crystal  symmetry  functional  volume [Å³/atom]
rhombohedral ThHfCo₂H₆  #166  r2SCAN  9
trigonal Rb₃Ag₂CeCl₉  #164  r2SCAN+rVV10  30
tetragonal Ca₂Fe₆P₅  #139  r2SCAN  15
tetragonal Zn₂In₂Bi  #127  r2SCAN  23
orthorhombic WFe₃  #71  r2SCAN  13
orthorhombic MgZrZnIn  #47  r2SCAN  20
Hf2NbPd9  P4/mmm  r2SCAN  16
rhombohedral Zr₂BSe  #166  r2SCAN  18